We ran PBEsol on orthorhombic Na2SnI2Cl2 in Cmmm, #65 and found that its Cl–neighbour distance averaged over the 4 closest atoms is 2.934 Å.